Computed values

## marcasite-type OsTe₂
r2SCAN shifted to the HSE06 gap results
refractive index at 589 nm (along a): 5.18
refractive index at 589 nm (along b): 4.78
refractive index at 589 nm (along c): 4.45

## AgZnGa₂ (space group P4/mmm, No. 123)
r²SCAN results
reflectance (450 nm): 84 %
reflectance (550 nm): 81 %
reflectance (633 nm): 76 %
reflectance (650 nm): 77 %

## PbOsCl₆ (space group C2/c, No. 15)
HSE06 results
calculated band gap: 1.7 eV

## CoGaTeO₆ (space group C2/c, No. 15)
r2SCAN+U results
energy above hull: 108 meV/atom
density: 6.22 g/cm³
formation energy with spin-orbit coupling: -1.359 eV/atom

## RbBeI3 (space group C2/m)
r2SCAN+rVV10 results
nearest neighbours (Be–I): 2.38 Å
nearest neighbours (Rb–I): 3.73 Å

## Y2MgPd (space group P4/mmm)
r²SCAN results
field gradient Vzz (Y): 1.54 ×10²¹ V/m²
field gradient's asymmetry (Y): 0.00
field gradient Vzz (Mg): 0.43 ×10²¹ V/m²
field gradient's asymmetry (Mg): 0.00
quadrupole coupling size (Mg): 2.09 MHz
highest NQR line (Mg): 0.626 MHz

## RbTl₂LaCl₆ (space group R3, No. 146)
r2SCAN+rVV10 results
field gradient Vzz (Rb): 3.67 ×10²¹ V/m²
field gradient's asymmetry (Rb): 0.00
quadrupole coupling size (Rb): 11.8 MHz
highest NQR line (Rb): 5.92 MHz
field gradient Vzz (La): 2.51 ×10²¹ V/m²
field gradient's asymmetry (La): 0.00

## La2Ga2Ge (space group Cmcm)
r²SCAN results
nearest neighbours (Ga–Ga): 2.48 Å
nearest neighbours (Ga–Ge): 2.58 Å
nearest neighbours (La–Ge): 3.19 Å
nearest neighbours (La–Ga): 3.22 Å

## LaTh₃As₄ (space group Cmmm, No. 65)
r2SCAN+rVV10 results
field gradient Vzz (La): -0.60 ×10²¹ V/m²
field gradient's asymmetry (La): 0.43
quadrupole coupling size (La): 2.98 MHz
highest NQR line (La): 0.626 MHz

## NaInWF₆ (space group P3̄1c, No. 163)
r2SCAN+U results
mean electron effective mass: 47.00 electron masses

## Ti4CuInC2 (space group P-6m2)
r²SCAN results
site moments (Cu): 0.07 μB

## LaNiSi₂ (space group Cmcm, No. 63)
r²SCAN results
unscreened plasma energy of free electrons: 4.33 eV
least unscreened plasma energy over polarisations: 3.26 eV
lowest plasmon: 15.38 eV
sunlight absorbed by an opaque piece: 47 %
daylight through a 10 nm film: 29 %
width of hyperbolic range: 0.00 eV

## TlMgNpBr₆ (space group P3̄1c, No. 163)
r2SCAN+rVV10 shifted to the HSE06 gap results
refractive index at 589 nm (across c): 1.87
refractive index at 589 nm (along c): 1.83

## BaPdSnGe₂ (space group I4mm, No. 107)
r²SCAN results
reflectance (450 nm): 51 %
reflectance (550 nm): 52 %
reflectance (633 nm): 52 %
reflectance (650 nm): 52 %

## Ta₂VPd₈ (space group C2/m, No. 12)
r²SCAN results
largest spin moment within a sphere: 1.98 μB

## CaPbMgCl₆ (space group P3̄1c, No. 163)
r2SCAN+rVV10 results
energy above hull: 34 meV/atom
cohesive energy: 3.80 eV/atom
density: 3.35 g/cm³
formation energy with spin-orbit coupling: -2.097 eV/atom

## Na₃Ga₂RhO₆ (space group C2/m, No. 12)
HSE06 results
calculated band gap: 4.3 eV

## PtTiS₄ (space group P2/m, No. 10)
r2SCAN+rVV10 results
electrons per atom (filled shells, Pt 5d): 8.2
band centre from the valence band top (filled shells, Pt 5d): -4.26 eV
electrons per atom (filled shells, Ti 3d): 2.5
band centre from the valence band top (filled shells, Ti 3d): -3.16 eV
electrons per atom (filled shells, S 3p): 4.5
band centre from the valence band top (filled shells, S 3p): -3.04 eV

## KPb₂CeBr₈ (space group P2/m, No. 10)
r2SCAN+U results
electron mass (along [101]): 11 m_e
electron mass (at 3° from [10−1]): 42 m_e

## Ca₃Zn₃In₈ (space group Immm, No. 71)
r²SCAN results
states at the Fermi level per eV per atom of its element (Ca 3d): 0.30
states at the Fermi level per eV per atom of its element (Zn 3d): 0.008
states at the Fermi level per eV per atom of its element (In 5s): 0.069
states at the Fermi level per eV per atom of its element (In 5p): 0.28

## HgFe₂Br₈ (space group C2/m, No. 12)
r2SCAN+U+rVV10 shifted to the HSE06 gap results
calculated onset above band gap: 0.20 eV
onset of direct absorption at 10 per μm: 2.82 eV
direct absorption at 589 nm: 0.00 per μm
efficiency of an ideal solar cell 0.5 μm thick by direct absorption: 10.3 %

## Ba₂BeP₂ (space group Ibam, No. 72)
r2SCAN+rVV10 results
gap slope with pressure: -75.3 meV/GPa
calculated gap slope with log volume: 3.35 eV
calculated least direct gap slope with log volume: 3.10 eV
hydrostatic bulk modulus: 44.5 GPa

## Rb₅Cr₂S₆ (space group C2/c, No. 15)
r2SCAN+rVV10 results
volume: 32 Å³ per atom

## CaSc₂Se₃ (space group Immm, No. 71)
r²SCAN results
states at the Fermi level: 0.48 per eV per atom